| crystal | symmetry | theory | result |
|---|---|---|---|
| Y6GaAl2 | Immm | r²SCAN | average QTAIM atomic volume of Y 23.0 Å^3; average QTAIM atomic volume of Ga 42.8 Å^3; average QTAIM atomic volume of Al 34.0 Å^3 |
| RbSrHgBi | F-43m | r²SCAN+rVV10 | average QTAIM atomic volume of Rb 25.7 Å^3; average QTAIM atomic volume of Sr 23.0 Å^3; average QTAIM atomic volume of Hg 38.8 Å^3; average QTAIM atomic volume of Bi 53.9 Å^3 |
| Mg6Rh5Pt | Immm | r²SCAN | average QTAIM atomic volume of Mg 5.1 Å^3; average QTAIM atomic volume of Rh 24.1 Å^3; average QTAIM atomic volume of Pt 26.7 Å^3 |
| Y2Ni4InSi3 | P-4m2 | r²SCAN | average QTAIM atomic volume of Y 14.7 Å^3; average QTAIM atomic volume of Ni 15.2 Å^3; average QTAIM atomic volume of In 17.8 Å^3; average QTAIM atomic volume of Si 16.4 Å^3 |
| Co2ZnAl | P4/mmm | r²SCAN | average QTAIM atomic volume of Co 14.7 Å^3; average QTAIM atomic volume of Zn 11.2 Å^3; average QTAIM atomic volume of Al 5.8 Å^3 |
| Ba3Sc2S6 | I4/mmm | r²SCAN+rVV10 | average QTAIM atomic volume of Ba 27.2 Å^3; average QTAIM atomic volume of Sc 10.9 Å^3; average QTAIM atomic volume of S 33.0 Å^3 |
| Sc2As | Pnma | r²SCAN | average QTAIM atomic volume of Sc 14.3 Å^3; average QTAIM atomic volume of As 31.3 Å^3 |
| Ni2CrSe6 | C2/m | r²SCAN+rVV10 | average QTAIM atomic volume of Ni 10.2 Å^3; average QTAIM atomic volume of Cr 10.2 Å^3; average QTAIM atomic volume of Se 24.7 Å^3 |
| V4AlC2As | P-6m2 | r²SCAN | average QTAIM atomic volume of V 9.5 Å^3; average QTAIM atomic volume of Al 17.5 Å^3; average QTAIM atomic volume of C 10.9 Å^3; average QTAIM atomic volume of As 17.5 Å^3 |
| Sc3Cu2Zn7 | R-3m | r²SCAN | average QTAIM atomic volume of Sc 12.4 Å^3; average QTAIM atomic volume of Cu 15.3 Å^3; average QTAIM atomic volume of Zn 17.1 Å^3 |
| NiPt8Au2 | C2/m | r²SCAN | average QTAIM atomic volume of Ni 9.8 Å^3; average QTAIM atomic volume of Pt 15.9 Å^3; average QTAIM atomic volume of Au 15.9 Å^3 |
| CsBe2Br5 | C2 | r²SCAN+rVV10 | average QTAIM atomic volume of Cs 38.0 Å^3; average QTAIM atomic volume of Be 2.1 Å^3; average QTAIM atomic volume of Br 37.4 Å^3 |
| In2BiAs | I-42d | r²SCAN+rVV10 | average QTAIM atomic volume of In 26.7 Å^3; average QTAIM atomic volume of Bi 43.2 Å^3; average QTAIM atomic volume of As 33.8 Å^3 |
| K4CrO4 | P-1 | r²SCAN+U | average QTAIM atomic volume of K 20.0 Å^3; average QTAIM atomic volume of Cr 8.8 Å^3; average QTAIM atomic volume of O 18.7 Å^3 |
| Na6Br5Cl | C2/m | r²SCAN+rVV10 | average QTAIM atomic volume of Na 9.4 Å^3; average QTAIM atomic volume of Br 41.3 Å^3; average QTAIM atomic volume of Cl 36.5 Å^3 |
| TlAgMn2Br6 | C2/c | r²SCAN+U+rVV10 | average QTAIM atomic volume of Tl 30.3 Å^3; average QTAIM atomic volume of Ag 24.0 Å^3; average QTAIM atomic volume of Mn 15.3 Å^3; average QTAIM atomic volume of Br 38.3 Å^3 |
| HfZr3Zn2 | P4/mmm | r²SCAN | average QTAIM atomic volume of Hf 22.4 Å^3; average QTAIM atomic volume of Zr 18.8 Å^3; average QTAIM atomic volume of Zn 20.5 Å^3 |
| Fr3K(SeO3)2 | P-3m1 | r²SCAN | average QTAIM atomic volume of Fr 41.2 Å^3; average QTAIM atomic volume of K 19.5 Å^3; average QTAIM atomic volume of Se 21.7 Å^3; average QTAIM atomic volume of O 17.8 Å^3 |
| CoMn2O6 | C2/m | r²SCAN+U+rVV10 | average QTAIM atomic volume of Co 6.8 Å^3; average QTAIM atomic volume of Mn 6.8 Å^3; average QTAIM atomic volume of O 12.0 Å^3 |
| Mg8Zn2Ga3 | Cmmm | r²SCAN | average QTAIM atomic volume of Mg 8.4 Å^3; average QTAIM atomic volume of Zn 44.1 Å^3; average QTAIM atomic volume of Ga 39.0 Å^3 |
| LaCoH6 | R-3m | r²SCAN | average QTAIM atomic volume of La 19.5 Å^3; average QTAIM atomic volume of Co 10.8 Å^3; average QTAIM atomic volume of H 6.2 Å^3 |
| Zr4Ni2In5 | P2/m | r²SCAN | average QTAIM atomic volume of Zr 15.9 Å^3; average QTAIM atomic volume of Ni 17.0 Å^3; average QTAIM atomic volume of In 25.2 Å^3 |
| BiInO3 | C2/c | r²SCAN | average QTAIM atomic volume of Bi 20.2 Å^3; average QTAIM atomic volume of In 11.8 Å^3; average QTAIM atomic volume of O 13.7 Å^3 |
| V5W4Fe | P4/mmm | r²SCAN | average QTAIM atomic volume of V 10.3 Å^3; average QTAIM atomic volume of W 18.6 Å^3; average QTAIM atomic volume of Fe 15.0 Å^3 |
| Fe3PdAl4 | P2/m | r²SCAN | average QTAIM atomic volume of Fe 17.4 Å^3; average QTAIM atomic volume of Pd 22.2 Å^3; average QTAIM atomic volume of Al 7.5 Å^3 |
| C12H12CoN4O4 | C2/c | r²SCAN+rVV10 | average QTAIM atomic volume of Co 9.5 Å^3; average QTAIM atomic volume of C 9.4 Å^3; average QTAIM atomic volume of O 15.0 Å^3; average QTAIM atomic volume of N 14.7 Å^3; average QTAIM atomic volume of H 5.3 Å^3 |
| CdZnO2 | Cm | r²SCAN | average QTAIM atomic volume of Cd 14.6 Å^3; average QTAIM atomic volume of Zn 10.6 Å^3; average QTAIM atomic volume of O 12.7 Å^3 |
| Mg3Pt4B3 | I-43d | r²SCAN | average QTAIM atomic volume of Mg 4.9 Å^3; average QTAIM atomic volume of Pt 21.8 Å^3; average QTAIM atomic volume of B 9.0 Å^3 |
| Sc4PtAg3 | P4/mmm | r²SCAN | average QTAIM atomic volume of Sc 11.6 Å^3; average QTAIM atomic volume of Pt 27.5 Å^3; average QTAIM atomic volume of Ag 27.0 Å^3 |
| CaPdSn6 | Amm2 | r²SCAN | average QTAIM atomic volume of Ca 15.5 Å^3; average QTAIM atomic volume of Pd 21.5 Å^3; average QTAIM atomic volume of Sn 28.3 Å^3 |
| Np2N3 | Ia-3 | r²SCAN | average QTAIM atomic volume of Np 17.4 Å^3; average QTAIM atomic volume of N 13.9 Å^3 |
| Mn5Ga3Ge2 | Cmcm | r²SCAN | average QTAIM atomic volume of Mn 12.5 Å^3; average QTAIM atomic volume of Ga 17.3 Å^3; average QTAIM atomic volume of Ge 19.2 Å^3 |